compound	space group	method	volumetric mass density [g/cm^3]	E_coh [eV atom⁻¹]
potassium diiodoaurate	P2_1/c, no. 14	r2SCAN+rVV10	5.45	2.73